CsO<sub>2</sub> (No. 12); r2SCAN; formation energy per atom: -0.96 eV per atom [lab value: Cs2O4 (I4/mmm): formation enthalpy -137.64 kcal/mol]
HfCrZn11 (C2/m); r2SCAN; formation energy per atom: -0.07 eV per atom
MgCr3(SO4)6 (R3); r2SCAN+U; formation energy per atom: -1.80 eV per atom
Ca2NiRh3Sb4 (P-4m2); r2SCAN; formation energy per atom: -0.66 eV per atom
Ag<sub>5</sub>AuSe<sub>4</sub> (No. 12); r2SCAN; formation energy per atom: -0.06 eV per atom
CaNiGa<sub>3</sub>Ge (No. 107); r2SCAN; formation energy per atom: -0.42 eV per atom
Li<sub>4</sub>SrCu<sub>3</sub>F<sub>12</sub> (No. 204); r2SCAN+U; formation energy per atom: -2.77 eV per atom
MnTaTe4 (P2/m); r2SCAN+rVV10; formation energy per atom: -0.38 eV per atom
NaSr3PtO6 (R-3c); r2SCAN; formation energy per atom: -2.22 eV per atom
Rb<sub>4</sub>LiNp<sub>3</sub>O<sub>12</sub> (No. 229); r2SCAN; formation energy per atom: -2.70 eV per atom
CaLaMnNbO<sub>6</sub> (No. 7); r2SCAN+U; formation energy per atom: -3.15 eV per atom
MgMn3Ru3As4 (P-6m2); r2SCAN; formation energy per atom: -0.39 eV per atom
SrNiF<sub>6</sub> (No. 148); r2SCAN+U; formation energy per atom: -2.62 eV per atom
SrMgPt<sub>2</sub>Al<sub>2</sub> (No. 164); r2SCAN; formation energy per atom: -0.94 eV per atom
Hf2ZrFe4Si4 (Immm); r2SCAN; formation energy per atom: -0.60 eV per atom
ScTiSn (No. 129); r2SCAN; formation energy per atom: -0.59 eV per atom